First-principles data

Ag8Ge, (100)-oriented film, about 9 Å thick, with Li for the outermost Ag by HSE06 hybrid DFT => electron work function 3.04 eV
Ga3Rh (space group P4_2/mnm), (100) slab, 6.5 Å film by r2SCAN meta-GGA => electron work function 4.41 eV
Ru4Y5Ca (space group P4/mmm), (101) slab, 10.0 Å film by r2SCAN meta-GGA => electronic density of states near the Fermi level (within about 0.2 eV) 0.870 states/eV per atom
SrIn5 (space group Cmmm), (100) surface, 4.7 Å film by DFT (PBEsol) => surface energy 0.60 J m⁻²
Al8Cu2Ag3Ni (space group Pm) by EAM (force field) (remark: doubtful: it relaxed to a cell whose proportions differ from the given one's by over 8%) => speed of sound (shear waves, polycrystal) 2.544 km s⁻¹, Debye temperature from elastic constants 340.1 K
V2La2SrBaO8 (space group Amm2) by MACE-MPA-0 (machine-learned potential) (remark: doubtful: the cell and its end members may not have kept one structure) => excess enthalpy over a mechanical mixture of Cmcm SrLaVO4 and Cmcm BaLaVO4 4.188 meV/atom
Fe6ZrP4 (space group P-6m2) by r2SCAN meta-GGA => electronic density of states near the Fermi level (within about 0.4 eV) 0.576 states/eV per atom
Pd2AuZn3 (space group P4/mmm) by HSE06 hybrid DFT => bulk modulus K 136 GPa
SnPdNi3Ag (space group R3m) by r2SCAN meta-GGA => electronic density of states near the Fermi level (within about 0.4 eV) 1.021 states/eV per atom
Rb3OI (space group P63/mmc) by r2SCAN meta-GGA => computed E_g (direct) 1.356 eV
AlRh4La2Ge3 (space group P-4m2), neutral Rh monovacancy (site 1 of 3), 30-atom cell by r2SCAN+D3(BJ)-ATM+SOC => electronic density of states near the Fermi level (within about 0.4 eV) 0.592 states/eV per atom
Al2K2SeSTe2 (space group C2) by PBEsol+D3(BJ) (remark: doubtful: it relaxed to a cell whose proportions differ from the given one's by over 8%) => conduction-band effective mass 0.26 m_e
Ga3Ni2Mn (space group P4/mmm), (110) slab, 7.7 Å film by r2SCAN meta-GGA => avg. NN distance r_NN 2.467 Å, geometric slab thickness excluding atomic radii 6.387 Å, separation of the closest pair of atoms 2.360 Å
AuPd3Ca2Si4 (space group P-4m2), In replacing Au, 1 in 4 by r2SCAN+SOC => electronic density of states near the Fermi level (within about 0.4 eV) 0.420 states/eV per atom
W3Ta5 (space group R32) by EAM (force field) => arithmetic mean of the Voigt and Reuss shear moduli 89.25 GPa, isotropic Young's modulus in the Voigt–Reuss–Hill (VRH) scheme 236.5 GPa, maximum zone-centre phonon frequency ω_max of the modelled cell 246.1 cm⁻¹, alloy formation energy referenced to the Pm-3n phases of tantalum and tungsten -10.27 meV/atom, Poisson's ratio (Hill) 0.325, v_L (polycrystal) 4.456 km s⁻¹
Ag2Mg5Ca (space group Immm) by DFT (PBEsol) => atomic volume 22.6 A^3/atom